First-principles data

1. ZrNbWO6(AsO4) (P2): TASK computed band gap 2.38 eV
2. CaSnSe2 (I41/amd): HSE06 computed band gap 0.97 eV
3. antifluorite Li₂Te: DD-r2SCANH with spin-orbit coupling computed band gap 3.67 eV
4. Sc2ZrO5 (Cmcm): r2SCAN computed band gap 5.02 eV
5. Li3Lu3Te2O12 (Ia-3d): r2SCAN computed band gap 4.01 eV
6. orthorhombic SiO₄S (No. 33): HSE06 computed band gap 6.78 eV
7. orthorhombic Ag (No. 58): r2SCAN computed band gap 0.00 eV [observed: Ag (Fm-3m): band gap 0 eV (a metal, no gap)]
8. LiTaIrAl (F-43m): HSE06 computed band gap 1.05 eV
9. orthorhombic WBaO₃F₂ (No. 59): HSE06 computed band gap 5.06 eV
10. Cs2AgNbTe4 (C2): HSE06 computed band gap 1.66 eV
11. triclinic Zr₃Lu₂O₉ (No. 2): HSE06 computed band gap 5.25 eV
12. trigonal Cd₂HgSeS₂ (No. 156): HSE06 computed band gap 0.92 eV
13. BePtS2 (P42/mmc): G0W0 with spin-orbit coupling computed band gap 1.79 eV
14. LaBi5O9 (Cm): HSE06 computed band gap 2.13 eV
15. monoclinic Co₅Ta₂Hf₃Li₃Ge₅ (No. 5): HSE06 computed band gap 1.66 eV
16. Zn4Ga2Te5 (I41/amd): HSE06 computed band gap 0.63 eV
17. Mg2ZnN2 (I4/mmm): HSEsol computed band gap 2.51 eV
18. monoclinic BiAsO₃ (No. 11): HSE06 computed band gap 3.10 eV
19. tetragonal Ta₂BeSiO₈ (No. 119): r2SCAN computed band gap 3.58 eV
20. tetragonal AlInBeS₄ (No. 82): r2SCAN+rVV10 computed band gap 3.06 eV
21. orthorhombic GeO (No. 19): HSE06 computed band gap 1.64 eV
22. monoclinic K₃TaNb₂O₁₂B₂ (No. 8): r2SCAN computed band gap 2.91 eV
23. beta-TiAl₂O₅ (No. 63): HSE06 computed band gap 4.75 eV
24. tetragonal NiK₆C₈ (No. 139): r2SCAN+rVV10 computed band gap 2.08 eV